Simulation summary

According to r²SCAN on HSE06 geometries, Rh at the Hf position in monoclinic hafnium oxide (charge +2, spin 3/2, about C1 symmetry, nucleus: O with 3 Hf at 2.16 to 2.21 Å, 2.85 Å from the atom with the most spin) (remark: a lower, rearranged state exists) has a quadrupole coupling eQVzz/h of ¹⁷O of -10.4 MHz and a net spin on the atom (in its Voronoi cell) of 0.668 electrons.